Computed values

r²SCAN gives melilite-type Be2Y2SiO7 a bulk modulus B of 173 GPa.